Computed values

Within DD-RSH-CAM with spin-orbit coupling, CaY2Te4 (space group P2/m) is found to have a computed DD-RSH-CAM minimum direct gap minus fundamental gap of 0.00 eV.
Within DD-RSH-CAM with spin-orbit coupling, CuGa5Se8 (space group P-42m, #111) is found to have a computed DD-RSH-CAM minimum direct gap minus fundamental gap of 0.05 eV.